Simulation summary

r²SCAN run on cubic carbon [Fd-3m], O on C's site at the perfect 60° dislocation, Burgers vector 1/2⟨110⟩, line along ⟨110⟩, glide plane (111), core structure: glide set, with a 5/7 ring and its core atoms paired along the line, one defect per 10.1 Å of line (remark: this method missed its lab check in Si) finished: defect–dislocation binding energy for q = 0, positive for attraction = 4.56 eV, defect–dislocation binding energy for q = +1, positive for attraction = 4.05 eV, defect–dislocation binding energy for q = -1, positive for attraction = 5.33 eV
r2SCAN ΔSCF on HSE06 geometries run on SiO2 (nitrided) on SiC (4H polytype, (11-20) plane), O atom (bonded to 2 Si at 1.64 Å with an angle of 123°; 5.8 Å from the defect's centre; 3.8 Å into the amorphous SiO2 from the other interface) at interstitial H (charge +1; 3.1 Å into the amorphous SiO2 from the interface) in a stack (remark: atoms' shifts narrowly missed their lab check; one small model of the interface) finished: O 1s XPS peak shift toward higher binding energy from the average position inside the amorphous SiO2 before the defect is introduced = 0.58 eV
r²SCAN run on one additional In atom in a densified amorphous SiO2 network, q = +2, ensemble mean over amorphous models, lowest-energy site in each (remark: this method missed its lab check; the glass is a bond-switching model) finished: shortest interatomic distance from In = 2.33 Å
r2SCAN+rVV10//rev-vdW-DF2 run on Ir(CH2CHCH)(CO)3* on Ir(100) (remark: the same calculation in rev-vdW-DF2 missed its lab check) finished: formation energy w.r.t. Ir(s) + CH4(g) + H2O(g) + H2(g) = 5.34 eV
harmonic transition-state theory on rev-vdW-DF2 run on reaction Ti(cyclo[CCHCHCHCH])Cl3* → TiCl3* + cyclo[CCHCHCHCH]* on Si-terminated C49-TiSi2(021) (axes a < c < b) (remark: this method missed its lab check on barriers; the surface itself rearranges; the saddle has no imaginary mode on a rigid slab; a much lower path may exist; DFT didn't follow the whole path) finished: log10 of the reverse reaction rate per site in s⁻¹ at unit coverages and 300 °C = 3.4
HSE06 on r2SCAN geometries run on In-Ga-Zn oxide (amorphous, 4:1:1 metal atomic ratio), O atom (bonded to 2 In, 1 Ga and 1 Zn at 1.83 to 2.62 Å), quenched sample no. 7, free of defects (remark: such values missed their lab check; a learned potential made the glass; the sign means little, as η is near 1) finished: C_Q(¹⁷O) = -4.00 MHz
transition-state theory on r2SCAN+rVV10 run on HfSiO4 with an amorphous structure, reaction Si-O + CH3OH → Si-OCH3 + H-O of one molecule with one Si-O bond, for cleavage of one 1.59 Å bond chosen for its low final-state energy, with attack on Si bound to 4 O and the leaving O bridging 1 Si and 1 Hf at 103° (remark: not checked against measurements; a learned potential made the glass; other bonds change too; includes the molecule's move from another atom, where it may react more easily; leaves out any barrier to the bond's final parting; no tunnelling or back reaction) finished: lg A at 25 °C (prefactor A in s⁻¹, incl. ZPVE contribution) = 15.4, lg A at 400 °C (prefactor A in s⁻¹, incl. ZPVE contribution) = 14.3, lg A at 900 °C (prefactor A in s⁻¹, incl. ZPVE contribution) = 14.0
r2SCAN+rVV10 run on Ti substituting for Al at the coincidence interface of NiAl(110) with two sheets of graphene, one solute atom per 1.04 nm², matched at 9:20 surface cells, rotated by 30°, graphene strained by 0.8% and -1.2% (remark: the same calculation in r2SCAN missed its lab check; an idealized interface, with no sites tried inside the graphene) finished: solute-induced change in the work of separation per solute atom in the Rice-Wang model, solute on the NiAl side after fracture (negative = embrittling) = 0.01 eV, change in work of separation per unit area, solute on the NiAl fracture surface = 0.00 J/m2
rev-vdW-DF2//r2SCAN+rVV10 run on initially bare rutile SnO2(110), after adsorbing 4.7 H per nm², removal of one surface atom as H2O(g), 1.29 nm² cell (remark: not checked against measurements; a rebuilt layer, which a real surface needn't reach; an upper bound; electrons probably enter the slab's conduction band, so it's sensitive to the cell and method; sensitive to the slab's thickness) finished: ΔE_rem (minimum over sites found, any ligands supplied by the surface) = 1.49 eV
DD-PBE0 on HSE06 geometries run on wurtzite aluminum nitride [P63mc], complex of a calcium-on-aluminum substitution and a calcium-on-aluminum substitution, charge -1, spin 1/2, about Cs symmetry, nucleus: Al with 4 N at 1.84 to 1.91 Å, 2.99 Å from the atom with the most spin (remark: the isotropic part lacks core polarization) finished: a_iso(²⁷Al) = 0.56 MHz, ²⁷Al anisotropic hyperfine constant b (A∥ = a + 2b) = 0.46 MHz
r2SCAN on HSE06 geometries run on HfZrO4 [Pc], Sc on Hf's site next to W on Hf's site, polar orthorhombic phase, Hf and Zr in alternate (001) planes, charge 0, spin 1/2, about C1 symmetry, nucleus: Zr with 7 O at 2.03 to 2.27 Å, 3.41 Å from the atom with the most spin (remark: hardly checked against measurements for such a metal; the isotropic part is numerically unsure by about 3 MHz; the isotropic part lacks core polarization; in a test radical the isotropic part was over 25% off the all-electron value) finished: ⁹¹Zr Fermi contact term A_iso = -5.49 MHz
PBE0-D3(BJ) on r2SCAN+rVV10 geometries run on In2O3 with an amorphous structure, reaction In-O + H2S → In-SH + H-O of one molecule with one In-O bond, averaged over 3 representative bonds (remark: the same calculation in r2SCAN+rVV10 missed its lab check on reaction energies; a learned potential made the glass; the search is unsure in glasses with a metal; many such bonds gave no path; at some sites the attacked bond doesn't fully break; at some sites it includes a lasting rearrangement of the glass) finished: E(product) − E(empty glass) − E(free molecule) = 1.91 eV
r2SCAN molecular dynamics run on reconstructed bare monoclinic HfO2(001) with 0.9 nm⁻² of O sites then each taken by 2 Br, recoil ejection of Br from the surface, Br sitting 0.69 Å below the top atom, 3-fold coordinated to substrate Hf, one run after a 6.328 eV kick straight out along the normal, lateral cell area 1.06 nm², 0 K finished: change in potential energy ΔU at t = 14.59 fs = 0.58 eV, change in potential energy ΔU at t = 27.07 fs = 1.49 eV, change in potential energy ΔU at t = 43.81 fs = 2.60 eV, change in potential energy ΔU at t = 61.81 fs = 3.51 eV, change in potential energy ΔU at t = 82.81 fs = 4.25 eV, change in potential energy ΔU at t = 106.81 fs = 4.77 eV
PBEsol on r2SCAN geometries run on NbSi2 [P6222], Ge on Si's site (remark: not checked against measurements) finished: Ge impurity formation energy, referenced to bulk Ge and bulk Si = 0.42 eV
r2SCAN molecular dynamics run on (111) face of copper, initially clean, with 9.1 Cl per nm² added, one impact of a neutral 35 eV Ar atom, incident along the surface normal, impact point 0.1 Å from the centre of the widest gap among the topmost atoms, path 0.09 Å from Cu at 0.5 Å below the top and 1.39 Å from Cu at 2.5 Å below the top, substrate at 0 K, depths relative to the highest host atom, positive downward (remark: one trajectory, not a mean) finished: slab kinetic energy at 1 fs = 0.00 eV, slab kinetic energy at 6 fs = 0.00 eV, slab kinetic energy at 11 fs = 0.00 eV, slab kinetic energy at 16 fs = 0.00 eV, slab kinetic energy at 21.4 fs = 0.86 eV, slab kinetic energy at 23.9 fs = 6.80 eV
r2SCAN+rVV10 run on antipolar o-ZrO2 (Pbca) with 18.8% Tb cation substitution compensated by 4.69% vacancies on the O sublattice, zero stress, one Zr26Tb6O61 special quasirandom structure (SQS) (remark: the antipolar phase is strongly distorted; a more distorted form of the stress-free antipolar phase is lower) finished: effective coordination number of terbium = 6.8, d_mean(Tb), bond length = 2.321 Å, effective coordination number of zirconium = 6.6, d_mean(Zr), bond length = 2.144 Å, effective coordination number of oxygen = 3.4, d_mean(O), bond length = 2.166 Å
r2SCAN ΔSCF run on zinc-blende boron nitride, complex of a carbon-on-nitrogen substitution and a magnesium-on-boron substitution, charge 0, atom: Mg with 3 N at 1.83 Å and 1 C at 1.91 Å, part of the defect (remark: such values missed their lab check, which had only other elements; the frozen core may make Mg's shifts 10 to 20% too large; less sure, as charge may have moved towards the hole) finished: ΔE_B(Mg 2p) relative to Mg_B (q = -1) = 1.58 eV, final-state component of the Mg 2p CLS (vs. Mg_B with q = -1) = -0.22 eV
GGA-PBEsol run on Si(001)-2x1 with a chemisorbed H layer, band of the bend of GeH bonded to B, Ge and two Si (mixed with the Ge-B stretch of BH2 bonded to two Ge; 2 modes per cell) at the reacting site after the step BH3(g) + H* → BH2* + H2(g) (at a surface Ge atom next to Ge), cell area 2.4 nm² (remark: not checked against measurements; the product may have lower forms; rough, from few k-points) finished: absolute IR intensity A per cell (E ∥ surface, both directions summed) = 260 km/mol
r²SCAN run on amorphous gallium zinc oxide with an atomic Ga:Zn ratio of 1:2, O atom (bonded to 1 Ga and 2 Zn; 2.61 Å from the defect) at interstitial H (charge -1; as a hydroxyl; nearest metals Zn at 2.4 Å, Zn at 2.4 Å, Ga at 2.5 Å, Zn at 2.9 Å and Zn at 3.1 Å) (remark: such values missed their lab check; a learned potential made the glass; metals trap two of the electrons, and in HSE06 such forms are almost never as stable as charge +1; includes a lasting rearrangement of the glass) finished: C_Q(¹⁷O) = 5.00 MHz, electric field gradient asymmetry parameter = 0.14
PBE0-D3(BJ)/SMD//B3LYP-D4 run on aqueous-phase acid hydrolysis by H3O⁺ of the Si–O linkage in hafnium silicate modeled as the cluster SiF3-OHf(OH)3, 1 M etchant, 3 more waters treated explicitly, associative channel (remark: this method missed its lab check; includes the metal's uptake of water; the metal may hold too few waters; forms with a further bridge, which can be much lower, were left out) finished: Gibbs free energy change from the separated reactants to the product complex at 25 °C = -20.3 kJ/mol
r²SCAN run on a-InGaZnO4 (cooling rate 3 K/ps), O atom (bonded to 2 In and 1 Zn; to 3 In without the defect; 2.07 Å from the defect) at an O vacancy (charge +2; the missing O was bonded to 2 In, 1 Ga and 1 Zn; nearest metals Zn at 2.3 Å, Ga at 2.3 Å, In at 2.4 Å, In at 2.4 Å and Zn at 3.7 Å) (remark: such values missed their lab check; a learned potential made the glass) finished: C_Q(¹⁷O) = 4.74 MHz, electric field gradient asymmetry parameter = 0.42
GGA-PBEsol run on amorphous SiO2 surface model (OH coverage = 4.1 nm⁻²), band of the Si-O stretch of OH bonded to Si (the lower in wavenumber of 2 such; one mode per cell) at the reacting site before the step O-H* + O-Ru(EtCp)* → (O)2Ru* + EtCpH (earlier: Ru(EtCp)(dmpd) binds at O-H and loses dmpd as Hdmpd; dmpd = 2,4-dimethylpentadienyl), cell area 1.5 nm² (remark: not checked against measurements; one small patch, and a learned potential made the glass; rough, from few k-points) finished: absolute IR intensity A per cell (E ∥ surface, both directions summed) = 190 km/mol
HSE run on 4H-SiC [P63mc], C on Si's site next to vanadium (V, which isn't a vacancy) on Si's site, 4H polytype, charge -1, spin 1, on the quasi-cubic site of Si and the quasi-cubic site of Si, about C1 symmetry, nucleus: Si with 4 C at 1.83 to 1.90 Å, 3.11 Å from the atom with the most spin (remark: the isotropic part lacks core polarization) finished: Fermi-contact hyperfine coupling a for silicon-29 = -15.3 MHz, anisotropic ²⁹Si hyperfine constant b (A∥ = a + 2b) = -0.87 MHz
r2SCAN+rVV10 run on Rh(001)/P4mm-PbZr0.5Ti0.5O3(001)/Rh(001) junction in short circuit, 17-cation-plane film ending in (Zr,Ti)O2, chemically ordered alloy, fcc Rh lattice-matched to the film, atomically abrupt single-domain model (remark: not checked against measurements; the electrode is strained by up to 6.0%) finished: out-of-plane polarization ratio P_mid-film/P_bulk = 92 %